Computed values

[PBEsol (partly with r2SCAN force constants) + T-matrix and Boltzmann transport] diamond cubic Si in #227, substitutional Te atom, q = +1, S = 1/2, no scattering by free electrons or holes (remark: the same calculation in r2SCAN missed its lab check on dopants that give free carriers; leaves out scattering by the defect's spin or reorientation; from a small supercell, whose images affect the defect strongly; sensitive to a small gap between the defect's levels): defect density required to reduce the lattice thermal conductivity by 10% at 300 K = 2.4e+18 per cm³, defect density required to reduce the lattice thermal conductivity by 50% at 300 K = 5.8e+19 per cm³
[r2SCAN+rVV10] a free-standing (-111) film of 5 cation layers cut from monoclinic (P21/c) HfO2, with 6 H2O taken up on each face per 44 Å² cell (remark: not checked against measurements): cation layer 1–2 spacing (surface layer = 1, avg. of both sides) = 3.131 Å, cation layer 2–3 spacing (surface layer = 1, avg. of both sides) = 3.139 Å
[DFT-HSE06] 4H-SiC in #186, F substitutional on C, most stable geometry for each charge state (remark: it may have changed its form; not checked against measurements): ε(+1/0) − E_VBM at -2% biaxial (001) strain = 2.589 eV
[r2SCAN + Boltzmann transport with a constant mean free path] CaTl3 in Pm-3m, r2SCAN structure (remark: not checked against measurements): transverse Lorentz-force magnetoresistance Δρ/ρ (mean over three axes, B × MFP = 100 T nm) = 2.2 %, transverse Lorentz-force magnetoresistance Δρ/ρ (mean over three axes, B × MFP = 1000 T nm) = 50 %, longitudinal Lorentz-force magnetoresistance Δρ/ρ0 (three-axis mean, B × mean free path = 100 T nm) = 1.1 %, longitudinal Lorentz-force magnetoresistance Δρ/ρ0 (three-axis mean, B × mean free path = 1000 T nm) = 18 %
[rev-vdW-DF2//r2SCAN+rVV10] GaAs(110), with one OH on each top Ga and one H on each top As, etch step *Ga + *AsH2 + HF(g) → *Ga-F + AsH3(g) (HF turning AsH2 into AsH3; once the site has reacted with 1 HF), surface area of 1.35 nm² per cell (remark: not checked against measurements; a surface atom is also pulled from its site; includes a rearrangement after desorption; the surface is metastable, as it has a lower form): product desorption energy = -0.41 eV
[HSE06-D3(BJ)//r2SCAN+rVV10] α-cristobalite SiO2(101) with 4.9 single silanols per nm², reaction O-SiH2(NEt2)* + O → O-SiH(NEt2)* + OH (hydrogen abstraction by a radical; following O-H* + SiH2(NEt2)2 → O-SiH2(NEt2)* + HNEt2; the grafted Si is bonded to one O of the surface), 1.63 nm² cell (remark: not checked against measurements; the path was followed in a higher electronic state): E_rxn with the gaseous product still adsorbed, relative to the separated reactants = -6.40 eV, desorption energy of the gaseous product = 5.93 eV
[r2SCAN+rVV10//rev-vdW-DF2] the sublimation Ga2(C2H7N2)2(Me)4(s) → Ga2(C2H7N2)2(Me)4(g) (C2H7N2 has SMILES CN(C)[NH-]), molecular crystal, space group P-1, 1 formula unit per primitive cell (remark: the same calculation in rev-vdW-DF2 missed its lab check on differences between like compounds): E_sub (no ZPE or thermal corrections) = 106.8 kJ mol⁻¹, Δ_subH at 298 K = 101.3 kJ mol⁻¹
[r2SCAN+rVV10//rev-vdW-DF2] O2 adsorbed on Ru(0001) precovered with 0.6 cymene per nm², 1.59 nm² cell, cymene: p-cymene (remark: the same calculation in rev-vdW-DF2 missed its lab check on clean surfaces; an adsorbed state may be short-lived): adsorbate binding energy (negative = attractive) = -2.14 eV